{"formula": "bare Ru(0001)", "case": "reaction Ru(tmm)(CO)3 → C7H5O3Ru* + H* (by C-H scission; Ru(tmm)(CO)3 = tricarbonyl(trimethylenemethane)ruthenium) at a full inhibitor layer of (dimethylamino)trimethylsilane (bound by SiMe3(NMe2) → SiC5H14N* + ½ H2; 1.9 per nm²), 1.57 nm² cell", "xc": "r2SCAN+rVV10", "remark": "not checked against measurements; the inhibitors move aside, over an unknown barrier; the top may be a constrained point on the way into the layer", "transition-state energy (relative to the separated reactants) [eV]": 0.78, "shift of the transition-state energy by the inhibitor (inhibited less uninhibited surface, each at its best site) [eV]": 4.41}